Within RPBE, the Ru(0001)/TiN(111)/Ru(0001) junction with an 15-atomic-plane, N-terminated rock-salt TiN spacer between hcp Ru electrodes (bottom-to-top order, 9:7:9 commensurate interface supercell (surface cells per layer), max. strain 1.6%, layer-to-layer twist of close-packed rows 19°, then 19°) (remark: the same calculation in r2SCAN missed its lab check; an idealized interface) is found to have an interface work of adhesion, TiN/top Ru of 1.83 J/m2.
the coincidence interface of B20 CoSi(001) with O-terminated α-quartz SiO2(0001) (near-coincidence 8:7 cell, rotated through 0°, SiO2 layer under 2.9% and 1.8% in-plane strain) was studied in r2SCAN+rVV10 (remark: the same calculation in r2SCAN missed its lab check; an idealized interface; a lower structure may exist; the partner has distorted; the bare oxygen-rich face may have a lower form; the interface was relaxed in a higher electronic state; its electronic or magnetic state is unsure), where its work of adhesion, Wad equals 4.63 J/m2 and its W_sep, each face keeping its interfacial atoms equals 5.19 J/m2.
the two-terminal structure with fcc Cu(111) leads joined by a bcc W(110) film of 7 atomic layers (bottom-to-top order, 9:7:9 commensurate interface supercell (surface cells per layer), max. strain 1.7%, layer-to-layer twist of close-packed rows 7°, then 7°, top electrode twinned with respect to the bottom one) was studied in GGA-PBEsol (remark: the same calculation in r2SCAN missed its lab check; an idealized interface), where its interfacial adhesion energy between the W and the upper Cu equals 4.05 J/m2.
the (110)_bcc//(111)_fcc Nb/Cu interphase boundary (stacking from bottom to top, 10:14 coincidence cell, strain ≤ 1.6%, close-packed rows rotated by 9° from one crystal to the next) was studied in RPBE (remark: the same calculation in r2SCAN missed its lab check; an idealized interface), where its work of adhesion between lower niobium and upper copper equals 2.60 J/m2.